DFT results

Task: estimate the r²SCAN+rVV10 result for 1T-tantalum carbosulfide in P-3m1.
Answer: density 9.10 g/cm³, energy above competing phases -40 meV/atom, cohesive energy 7.14 eV/atom and states at Fermi level 0.27 per eV per atom

Task: estimate the r²SCAN+rVV10 result for BeV2O6 in C2.
Answer: density 3.39 g/cm³, energy above competing phases 33 meV/atom and cohesive energy 6.01 eV/atom

Task: estimate the r2SCAN result for IrInSn in F-43m.
Answer: density 11.07 g/cm³, energy above competing phases -2 meV/atom, cohesive energy 4.55 eV/atom and states at Fermi level 0.50 per eV per atom

Q: What does r2SCAN give for BaInBi in P3m1?
A: The density is 6.70 g/cm³, the energy above competing phases is 47 meV/atom and the cohesive energy is 3.01 eV/atom.

Task: estimate the r2SCAN result for Ag2Ga in P-6m2.
Answer: density 9.25 g/cm³, cohesive energy 2.82 eV/atom and states at Fermi level 0.273 per eV per atom

Q: What does r²SCAN+rVV10 give for Ba3AsN in P6_3/mmc?
A: The density is 5.58 g/cm³, the energy above competing phases is -62 meV/atom and the cohesive energy is 3.98 eV/atom.

Task: estimate the r2SCAN result for Mg2ZnTeO6 in P-1.
Answer: density 5.02 g/cm³, energy above competing phases 11 meV/atom and cohesive energy 4.46 eV/atom

Q: What does PBE give for CsNbOS2 in P4mm?
A: The density is 3.84 g/cm³, the energy above competing phases is 85 meV/atom, the cohesive energy is 4.88 eV/atom and the states at Fermi level is 0.15 per eV per atom.

Task: estimate the r2SCAN result for Na3Y2SbO4 in P-3m1.
Answer: density 4.40 g/cm³, energy above competing phases 56 meV/atom, cohesive energy 5.01 eV/atom and states at Fermi level 0.04 per eV per atom

Q: What does r²SCAN+D4 give for PtI2 (platinum diiodide) in Pnnm?
A: The density is 7.31 g/cm³.
Experimentally, PtI2 (P21/c) has a density of 7.65 g/cm³.

Q: What does r2SCAN give for SnF2 (tin(II) fluoride) in P4/nmm?
A: The density is 4.06 g/cm³, the energy above competing phases is 76 meV/atom and the cohesive energy is 4.00 eV/atom.
Experiment gives SnF2 (C2/c) a cohesive energy of 3.81 eV per atom (heats of formation). Experiment gives SnF2 (monoclinic, C2/c) a density of 4.8749 g/cm³ (single crystal, 293 K, buoyancy).

Q: What does r2SCAN give for SnBi in P-3m1?
A: The density is 7.32 g/cm³, the cohesive energy is 2.72 eV/atom and the states at Fermi level is 0.105 per eV per atom.

Q: What does r²SCAN+rVV10 give for half-Heusler ScPdSb in F-43m?
A: The density is 7.19 g/cm³, the energy above competing phases is -187 meV/atom and the cohesive energy is 4.96 eV/atom.

Q: What does r2SCAN give for KB5C in P4mm?
A: The density is 2.49 g/cm³, the energy above competing phases is -58 meV/atom and the cohesive energy is 5.83 eV/atom.

Task: estimate the r²SCAN+rVV10 result for YAg3Sc2S6 in P-31m.
Answer: density 4.87 g/cm³ and cohesive energy 4.85 eV/atom

Q: What does r2SCAN give for SrIn2Ga2 in I4/mmm?
A: The density is 6.15 g/cm³, the energy above competing phases is 3 meV/atom, the cohesive energy is 2.89 eV/atom and the states at Fermi level is 0.20 per eV per atom.

Q: What does r²SCAN+rVV10 give for CsAuF6 (cesium hexafluoroaurate) in R-3?
A: The density is 5.49 g/cm³, the energy above competing phases is -154 meV/atom and the cohesive energy is 2.99 eV/atom.

Task: estimate the r2SCAN result for Ta3Ni4P4 in Pm.
Answer: density 10.12 g/cm³, energy above competing phases 6 meV/atom, cohesive energy 5.86 eV/atom and states at Fermi level 0.55 per eV per atom

Q: What does r2SCAN give for PbSb in Fm-3m?
A: The density is 8.65 g/cm³, the energy above competing phases is 84 meV/atom, the cohesive energy is 2.65 eV/atom and the states at Fermi level is 0.59 per eV per atom.

Task: estimate the r2SCAN result for Li10Zn4O9 in P4_2/nmc.
Answer: density 3.65 g/cm³, energy above competing phases -5 meV/atom and cohesive energy 3.94 eV/atom

Q: What does r²SCAN+rVV10 give for CaNiN in P-6m2?
A: The density is 3.55 g/cm³ and the cohesive energy is 4.58 eV/atom.

Q: What does r2SCAN give for Sr2CaGa6 in P6/mmm?
A: The density is 4.71 g/cm³, the energy above competing phases is 12 meV/atom, the cohesive energy is 3.11 eV/atom and the states at Fermi level is 0.39 per eV per atom.

Task: estimate the r²SCAN+rVV10 result for CsSc2In3Te8 in C2/m.
Answer: density 5.61 g/cm³, energy above competing phases 32 meV/atom and cohesive energy 3.55 eV/atom

Q: What does r2SCAN give for YBiSb2O8 in C2?
A: The density is 7.17 g/cm³, the energy above competing phases is 58 meV/atom and the cohesive energy is 4.87 eV/atom.